DFT results

SiBCN (amorphous, 8 at% H, model formula Si28B24N54C8H10), reaction B-C + NH3 → B-NH2 + H-C of one molecule with one B-C bond, at one 1.64 Å bond picked for a low transition state and for a low product, with the attacked B bonded to 1 N and 2 C, and the leaving C to 2 B and 2 Si at angles of 91°, 117° and 121° to the bond, before the molecule comes; r²SCAN+rVV10 (remark: the glass is a bond-switching model); Bader charge of the attacked B: 1.93 e; Bader charge of the leaving C: -2.56 e
amorphous Si28B6P4O75 (BPSG, 3 B : 2 P : 14 Si), reaction B-O + H2 → B-H + H-O of one molecule with one B-O bond, reacted state of one typical bond of 1.35 Å, first shell of 3 O around the attacked B and 1 B + 1 Si around the departing O, whose bond angle is 149°; r²SCAN+rVV10 (remark: the glass is a bond-switching model; the attacked bond doesn't fully break); Bader charge of the attacked B: 2.28 e; Bader charge of the leaving O: -1.54 e; Bader charge of the molecule's attacking H: -0.64 e; Bader charge of the transferred H: 0.72 e
amorphous sp²-bonded BN, reaction B-N + H2 → B-H + H-N of one molecule with one B-N bond, at one 1.45 Å bond picked as typical, with the attacked B bonded to 3 N, and the leaving N to 3 B at angles of 116° and 130° to the bond, before the molecule comes; r²SCAN+rVV10 (remark: the glass is a bond-switching model); Bader charge of the attacked B: 2.28 e; Bader charge of the leaving N: -2.28 e
borosilicate glass with an atomic ratio B:Si = 4:15 (modeled as Si30B8O72), reaction B-O + H2O → B-OH + H-O of one molecule with one B-O bond, at one 1.37 Å bond picked for a low product, with the attacked B bonded to 3 O, and the leaving O to 2 B at an angle of 130° to the bond, before the molecule comes; r²SCAN+rVV10 (remark: the glass is a bond-switching model); Bader charge of the attacked B: 2.44 e; Bader charge of the leaving O: -1.63 e